Calculated properties

Calculations on the step along [001] on the (110) surface of Ir in Fm-3m (unreconstructed, one layer high, from the vicinal (320) surface with terraces 6.8 Å wide) with LDA on rescaled PBEsol geometries (remark: rough, as it depends on the slab's thickness; such dipoles came out smaller than the few measured ones) yield a step dipole moment per period (positive if it lowers the work function) of 0.021 D. Calculations on the close-packed step with a triangular microfacet (type B) between (111) terraces of cubic Ni in Fm-3m, #225 (unreconstructed, one layer high, from the vicinal (221) surface with terraces 7.1 Å wide) with RPBE on rescaled PBEsol geometries (remark: such dipoles came out smaller than the few measured ones) yield a step dipole moment per period (positive if it lowers the work function) of 0.151 D. Calculations on the open step along [11-2] on the N-terminated (111) surface of cubic TiN in Fm-3m, #225 (unreconstructed, one layer high, from the vicinal (243) surface with terraces 8.9 Å wide, lowest-energy edge termination in PBEsol at midway chemical potentials, whose least coordinated atom is N with 3 neighbours, with 1 fewer N atom per period than the crystal and its terraces would have) with DFT (PBEsol) (remark: such dipoles came out smaller than the few measured ones) yield a step dipole moment per period (positive if it lowers the work function) of 2.465 D.